| compound | space group | case | theory | result |
|---|---|---|---|---|
| GaVCGe | - | two-dimensional crystal | DFT (r2SCAN) | density of states within about 0.4 eV of the Fermi energy 0.535 states/eV per atom |
| orthorhombic Y<sub>8</sub>O<sub>3</sub>N | C222, #21 | - | DFT (r2SCAN) | enthalpy of formation -1.9 eV/atom |